[r²SCAN] CaMg₈Rh₄ in C2/m, neutral Rhᵢ, vs. pure elements, 26 atoms/cell: formation energy = 0.0 eV